Calculated properties

1. Au(111) on LaAlO3(10−10) (rhombohedral perovskite structure): r²SCAN+rVV10 interfacial distance 1.93 angstrom
2. Bi(0001) on SnO2-ended BaSnO3(001) (cubic perovskite structure): r²SCAN+rVV10 interfacial distance 2.22 angstrom
3. Cu(001) on a tetragonal zirconia-structured HfO2(101) substrate: r²SCAN+rVV10 interfacial distance 1.71 angstrom
4. TiN(001) on a Mg2SiO4(100) substrate: r²SCAN+rVV10 interfacial distance 2.10 angstrom
5. Rh(001) on a baddeleyite-structured ZrO2(001) substrate: r²SCAN+rVV10 interfacial distance 1.55 angstrom
6. Ta(110) on a TiO2-terminated SrTiO3(001) substrate: r²SCAN+rVV10 interfacial distance 1.14 angstrom
7. Pd(111) on a Sr-terminated SrZrO3(101) substrate: r²SCAN+rVV10 interfacial distance 2.38 angstrom
8. V(110) on a tetragonal zirconia-structured HfO2(101) substrate: r²SCAN+rVV10 interfacial distance 1.30 angstrom
9. Rh(001) on SrSnO3(001) (orthorhombic perovskite structure): r²SCAN+rVV10 interfacial distance 1.49 angstrom
10. Mg(0001) on a HfC(110) substrate: r²SCAN+rVV10 interfacial distance 2.09 angstrom
11. W(110) on an Y2SiO5(−111) substrate: r²SCAN+rVV10 interfacial distance 1.78 angstrom
12. Ni(111) on GeO2(110) (rutile structure): r²SCAN+rVV10 interfacial distance 1.74 angstrom
13. Ni(111) on a S-terminated Ti2SC(0001) substrate: r²SCAN+rVV10 interfacial distance 1.89 angstrom
14. Hf(0001) on a baddeleyite-structured HfO2(−111) substrate: r²SCAN+rVV10 interfacial distance 1.56 angstrom
15. Fe(110) on a tetragonal zirconia-structured ZrO2(001) substrate: r²SCAN+rVV10 interfacial distance 1.51 angstrom
16. Sb(0001) on a MgO(001) substrate: r²SCAN+rVV10 interfacial distance 3.34 angstrom